Simulation summary

crystal & symmetry & method & mixing energy relative to CaAgSb and CaAgBi in the Pnma structure [meV per atom] \\
\hline
calcium silver bismuth antimonide Ca$_{4}$Ag$_{4}$BiSb$_{3}$ & Pm & r2SCAN & 1.496 \\